{"compound": "Br2 Cl1 Cs3", "space_group": "P-3m1", "method": "MACE-MPA-0+D3(BJ) (machine-learned potential)", "energy of formation [eV/atom]": -2.1}
{"compound": "Cu2 Sb1 Sn1", "space_group": "Cmmm", "method": "LAK", "remark": "doubtful: it includes the strain energy of another functional's geometry", "energy of formation [eV/atom]": 0.4}
{"compound": "In1 Sc1 Se1 Te2", "space_group": "R-3m", "system": "R-3m ordered phase, 33% dissimilar pairs", "method": "r2SCAN+D3(BJ)", "energy of formation [eV/atom]": -1.0}
{"compound": "Al1 Au1 C2 V4", "space_group": "P-6m2", "method": "AM05", "remark": "doubtful: it includes the strain energy of another functional's geometry", "energy of formation [eV/atom]": -0.5}